First-principles data

AsBeLi (No. 194) by r2SCAN → formation energy -0.6 eV/atom
Ba2AuAl7 (P-4m2) by MACE-MPA-0 (machine-learned potential) → formation energy -0.3 eV/atom
Ba2O6RuSn (No. 123) by LDA → formation energy -2.4 eV/atom
Au2Ga2LaSr (No. 164) by HSE06 → formation energy -0.7 eV/atom